Crystal	Symmetry	Theory	Remark	Energy of mixing from Ga2PSb and Ga2PAs in the P-4m2 structure [meV/atom]
Ga6P3SbAs2	C2	revPBE	doubtful: it includes the strain energy of another functional's geometry	3.934